crystal, system, theory, remark, height of the +1/0 charge-state transition level above the valence band maximum of monoclinic HfO2 [eV], height of the 0/-1 charge-state transition level above the valence band maximum of monoclinic HfO2 [eV]
H_i near the m-HfO2(001)/a-SiO2 interface, "0.2 Å from interface 2 in a-SiO2, bonded to 1 O for q = +2 and to 1 Hf + 1 Si for q = -1", HISS, "one site in one model; a metastable level in HSE06; includes a wider rearrangement of the stack; its rebonding leaves an atom further out short of a bond; the H stays a proton, with its electrons on the stack's own atoms; the same calculation in HSE06 missed its lab check", 5.37, 4.31